DFT results

With DFT-LDA, we obtain for SnGeBi4Se8 (Cm) (remark: doubtful: the gap is so narrow that the bands may be inverted) a reciprocal of the direction-averaged inverse hole effective mass of 0.112 m0.

With DFT (PBEsol), we obtain for Ba2SeH2 (P-3m1) a reciprocal of the direction-averaged inverse hole effective mass of 0.634 m0, an isotropic shear modulus μ (Hill approximation) of 18.81 GPa, a Hill-averaged Young's modulus of 47.64 GPa, a single-crystal elastic constant C11 of 56.52 GPa and a single-crystal elastic constant C12 of 19.11 GPa.

With PBEsol+D3, we obtain for a sheet of BiSbTe3 a reciprocal of the direction-averaged inverse hole effective mass of 0.395 m0.

Calculations on Ga3AlMn3YO12 (R-3) with r2SCAN+rVV10 (remark: not the ground state) yield a reciprocal of the direction-averaged inverse hole effective mass of 3.608 m0, a largest local magnetic moment (spin contribution) of 3.457 Bohr magnetons and a mixing enthalpy with respect to Im-3 YMn3Al4O12 and Im-3 YMn3Ga4O12 of 2.667 meV atom⁻¹.

With DFT (PBEsol), we obtain for a sheet of Pb4S2TeSe a reciprocal of the direction-averaged inverse hole effective mass of 0.231 m0 and an E_mix (reference: Pb2SSe and Pb2STe sheets of the same type) of 1.197 meV atom⁻¹.

Calculations on Sn3S5Se (Cm) with HSE06+D3 (remark: doubtful) yield a reciprocal of the direction-averaged inverse hole effective mass of 0.592 m0.

Calculations on MgBe5NiO8 (Immm) with r2SCAN meta-GGA yield a reciprocal of the direction-averaged inverse hole effective mass of 1.082 m0.

With DFT-LDA, we obtain for Pt2K2RbCsTe4 (C2) (remark: doubtful) a reciprocal of the direction-averaged inverse hole effective mass of 0.850 m0.

With r2SCAN meta-GGA, we obtain for Ga7N3As4 (R3) (remark: doubtful) a reciprocal of the direction-averaged inverse hole effective mass of 0.917 m0.

Calculations on CuScSrTe3 (Cmcm) with r2SCAN meta-GGA yield a reciprocal of the direction-averaged inverse hole effective mass of 0.308 m0.

With SG4, we obtain for CsTe (Pbam) a reciprocal of the direction-averaged inverse hole effective mass of 0.556 m0.

Calculations on BaSI (C2/m) with WC yield a reciprocal of the direction-averaged inverse hole effective mass of 1.454 m0.

Calculations on Ga2Al3N5 (Imm2) with r2SCAN meta-GGA (remark: doubtful) yield a reciprocal of the direction-averaged inverse hole effective mass of 0.878 m0.

Calculations on TaMg2N3 (C2/m) with DFT-LDA yield a reciprocal of the direction-averaged inverse hole effective mass of 0.501 m0.

With r2SCAN meta-GGA, we obtain for AlGaMgSe2TeS (P1) a reciprocal of the direction-averaged inverse hole effective mass of 1.077 m0, an isotropic shear modulus μ (Hill approximation) of 20.57 GPa, a Hill-averaged Young's modulus of 52.21 GPa, a mixing enthalpy with respect to C2 MgGaAlSe2Te2 and C2 MgGaAlSe2S2 of 9.622 meV atom⁻¹, a VRH Poisson's ratio of 0.269 and a polycrystalline longitudinal elastic wave velocity vl of 4.070 km/s.

With HSE06 hybrid DFT, we obtain for CaSrBa2O4 (P4/mmm) (remark: doubtful) a reciprocal of the direction-averaged inverse hole effective mass of 0.829 m0.

With r2SCAN meta-GGA, we obtain for MgHg2ZnTe4 (R3m) a reciprocal of the direction-averaged inverse hole effective mass of 0.105 m0.

With LAK, we obtain for AlB7Sb8 (Imm2) a reciprocal of the direction-averaged inverse hole effective mass of 0.249 m0.

With DFT (PBEsol), we obtain for In2CaSr2As4 (C2/m) (remark: doubtful: the gap is so narrow that the bands may be inverted) a reciprocal of the direction-averaged inverse hole effective mass of 0.169 m0.

Calculations on rubidium hexaiodostannate (Rb2SnI6) (P2_1/c) with DFT (PBEsol) (remark: doubtful) yield a reciprocal of the direction-averaged inverse hole effective mass of 2.129 m0.

Calculations on orthorhombic perovskite yttrium indium oxide with r2SCAN meta-GGA yield a reciprocal of the direction-averaged inverse hole effective mass of 1.191 m0.

With PBEsol+D3, we obtain for Ga4InPAs4 (Imm2) a reciprocal of the direction-averaged inverse hole effective mass of 0.082 m0.

Calculations on ZnCaPH (P6_3mc) with r2SCAN meta-GGA yield a reciprocal of the direction-averaged inverse hole effective mass of 0.415 m0.

With HSE06 hybrid DFT, we obtain for PtMnS2O8 (C2/m) (remark: doubtful) a reciprocal of the direction-averaged inverse hole effective mass of 2.347 m0.

With MS-B86bl, we obtain for SnCdSCl2 (Cmcm) a reciprocal of the direction-averaged inverse hole effective mass of 1.557 m0.

Calculations on Al2InSc2N5 (Imm2) with DFT (PBEsol) yield a reciprocal of the direction-averaged inverse hole effective mass of 0.505 m0.

Calculations on A-site-ordered perovskite Al4Mn3YO12 with r2SCAN meta-GGA (remark: not the ground state) yield a reciprocal of the direction-averaged inverse hole effective mass of 3.219 m0, an isotropic shear modulus μ (Hill approximation) of 148.1 GPa, a Hill-averaged Young's modulus of 366.3 GPa, a single-crystal elastic constant C11 of 417.3 GPa, a single-crystal elastic constant C12 of 139.6 GPa and a single-crystal elastic constant C44 of 154.6 GPa.

Calculations on PdK2S2 (Cmc2_1) with TASK (remark: doubtful) yield a reciprocal of the direction-averaged inverse hole effective mass of 1.621 m0.

With DFT-LDA, we obtain for a sheet of ScLiI4 (C2/m) (2 layers) (remark: doubtful) a reciprocal of the direction-averaged inverse hole effective mass of 0.527 m0.

Calculations on a sheet of SbSe2 (C2/m) (1 layer) with revTPSS yield a reciprocal of the direction-averaged inverse hole effective mass of 0.303 m0.

Calculations on a sheet of O3-nickel dioxide (3 layers) with rVV10 (remark: doubtful: two programs disagree under rVV10) yield a reciprocal of the direction-averaged inverse hole effective mass of 2.982 m0.

Calculations on ZnSr2PAs (Cmc2_1) with GAM yield a reciprocal of the direction-averaged inverse hole effective mass of 0.333 m0.